Computed values

Task: estimate the r2SCAN result for the (101) surface of ZrAl3 (space group I4/mmm) (D023 structure, 15.6 Å slab, with a stepped cut in a cell of 8.00 × 9.06 Å at 77°, on one of the slab's two faces, for the Zr atom 0.88 Å below the outermost atom).
Answer: partial charge from Bader analysis 0.93 e and shortest zirconium-aluminum distance 2.813 Å